First-principles data

Fe₃CoNi₈ intermetallic (Cmmm, no. 65), +0.5% equibiaxial strain in (001) by mBEEF → density of states within about 0.4 eV of the Fermi level 0.529 states/eV per atom, spin polarisation near the Fermi level -47.92 %, largest spin moment on one atom 3.108 μB
Ti₁₀ON (P1̄, no. 2) by TASK → density of states within about 0.4 eV of the Fermi level 0.670 states/eV per atom
Y₃ScPt₄Ag₄ intermetallic (Cm, no. 8), +2.4% uniaxial deformation along [100] by HSE06 → density of states within about 0.4 eV of the Fermi level 0.394 states/eV per atom, energy relative to the unstrained cell 2.537 meV/atom, uniaxial stress, positive in tension 1.826 GPa
Au₂Cr₂O₇ (gold chromium oxide) (C2/m, no. 12) by MS0 → density of states within about 0.4 eV of the Fermi level 0.373 states/eV per atom
Ir₂Pb intermetallic (Pnma, no. 62) by N12 → density of states within about 0.4 eV of the Fermi level 0.690 states/eV per atom
CoPdO₃ (cobalt palladium oxide) (R3̄, no. 148) by r2SCAN → density of states within about 0.4 eV of the Fermi level 0.657 states/eV per atom
Si₈C₂SnGe₅ (Fmm2, no. 42), [100], [010] shear strain component = +2.25% by SOGGA11 → density of states within about 0.4 eV of the Fermi level 0.171 states/eV per atom
Ba₂SrFe₃O₉ (barium strontium iron oxide) (P3̄m1, no. 164), [112̄0], [11̄00] shear strain component = +2.25% by TM (remark: doubtful: the cells may differ in a second way, such as a distortion that only some of them made, so their differences needn't come from the stated change) → density of states within about 0.4 eV of the Fermi level 0.247 states/eV per atom, spin polarisation near the Fermi level -26.95 %, largest spin moment on one atom 3.003 μB
Zr₆GeBi₂ (P6̄2m, no. 189), P6̄2m ordered phase, 42% dissimilar pairs by TM → density of states within about 0.4 eV of the Fermi level 0.614 states/eV per atom
NbMo₂Pt₂Ge₆ (niobium molybdenum platinum germanide) (Cm, no. 8) by TASK → density of states within about 0.4 eV of the Fermi level 0.476 states/eV per atom
Mn2IrO4 (Imma), Imma order with 62% unlike pairs by BLYP (remark: not the ground state) → density of states within about 0.4 eV of the Fermi level 0.667 states/eV per atom, spin polarisation near the Fermi level -38.35 %, largest spin moment on one atom 4.213 μB
NbRu₅NiAl₅ intermetallic (I4̄m2, no. 119) by r2SCAN → density of states within about 0.4 eV of the Fermi level 0.424 states/eV per atom, shear modulus (Hill average) 118.7 GPa, Young's modulus (Hill average) 301.5 GPa, elastic constant C11 378.9 GPa, elastic constant C12 128.6 GPa, elastic constant C13 146.2 GPa
HgInGa₄Se₈ (mercury indium gallium selenide) (P4̄2m, no. 111) by OFR2 → density of states within about 0.4 eV of the Fermi level 0.283 states/eV per atom
ZrNbC (zirconium niobium carbide) (P3̄m1, no. 164) by MN12-SX → density of states within about 0.4 eV of the Fermi level 0.441 states/eV per atom
MgScTi₄Co₆ intermetallic (I4/mmm, no. 139) by r2SCAN → density of states within about 0.4 eV of the Fermi level 0.377 states/eV per atom, spin polarisation near the Fermi level 70.36 %, largest spin moment on one atom 1.143 μB
ScHf₂Fe₉ intermetallic (R3̄m, no. 166), +3% equibiaxial strain in (0001) by r2SCAN → density of states within about 0.4 eV of the Fermi level 0.536 states/eV per atom, spin polarisation near the Fermi level -22.82 %, largest spin moment on one atom 2.533 μB
Ti₃NbAl₈ intermetallic (Cm, no. 8), -1% uniaxial deformation along [010] by BEEF-vdW → density of states within about 0.4 eV of the Fermi level 0.452 states/eV per atom
Ge₃Si₂C (P3m1, no. 156), +1.5% uniaxial deformation along [0001] by r2SCAN → density of states within about 0.4 eV of the Fermi level 0.119 states/eV per atom, energy relative to the unstrained cell 2.970 meV/atom, uniaxial stress, positive in tension 3.502 GPa
NiPd₃Au₂Sn₈ intermetallic (Pm, no. 6) by AM05 → density of states within about 0.4 eV of the Fermi level 0.370 states/eV per atom
PtPd₂Cu₉ intermetallic (P4/mmm, no. 123), -3% uniaxial deformation along [100] by r²SCAN-L → density of states within about 0.4 eV of the Fermi level 0.402 states/eV per atom
Zr2WTi2C5 (R-3m), at 8 GPa by PBEsol → density of states within about 0.4 eV of the Fermi level 0.254 states/eV per atom
Mo₂Pt₂Se₅Te₃ (Pm, no. 6) by LDA → density of states within about 0.4 eV of the Fermi level 0.623 states/eV per atom
HfZrTi₂Pd₄Cu₄In₄ (I4̄2m, no. 121) by PBEsol → density of states within about 0.4 eV of the Fermi level 0.460 states/eV per atom
TiCu₂Al intermetallic (P4/mmm, no. 123), P4/mmm ordered phase, 67% dissimilar pairs by BEEF-vdW → density of states within about 0.4 eV of the Fermi level 0.842 states/eV per atom
Ti₆Al₃C₂N (P6₃22, no. 182), -1.5% equibiaxial strain in (0001) by MGGAC → density of states within about 0.4 eV of the Fermi level 0.396 states/eV per atom
Co₃RuAg₆Cu₆ intermetallic (Pm, no. 6), -0.5% uniaxial deformation along [100] by r2SCAN → density of states within about 0.4 eV of the Fermi level 0.480 states/eV per atom, spin polarisation near the Fermi level -30.06 %, largest spin moment on one atom 2.051 μB
Co₅Al₆ intermetallic (Immm, no. 71), +1.6% uniaxial deformation along [100] by r2SCAN → density of states within about 0.4 eV of the Fermi level 0.397 states/eV per atom, energy relative to the unstrained cell 2.993 meV/atom, uniaxial stress, positive in tension 4.925 GPa
Ti₉Al₃C₂N (P3̄m1, no. 164) by LDA → density of states within about 0.4 eV of the Fermi level 0.810 states/eV per atom
MnPbSb₂O₈ (Cmmm, no. 65) by r²SCAN+rVV10 → density of states within about 0.4 eV of the Fermi level 0.146 states/eV per atom, spin polarisation near the Fermi level 13.00 %, largest spin moment on one atom 3.410 μB
ordered Hf₀.₂₅Zr₀.₇₅P (P3̄m1, no. 164), [112̄0], [11̄00] shear strain component = +1.12% by PBEsol → density of states within about 0.4 eV of the Fermi level 0.290 states/eV per atom, energy relative to the unstrained cell 0.434 meV/atom, shear stress 0.695 GPa
Nb₂CoIrPd₈ intermetallic (P4̄m2, no. 115) by PBEsol (remark: doubtful) → density of states within about 0.4 eV of the Fermi level 0.885 states/eV per atom, spin polarisation near the Fermi level -27.25 %
VMo₂Si₃C₆ (P3m1, no. 156) by PBEsol → density of states within about 0.4 eV of the Fermi level 0.320 states/eV per atom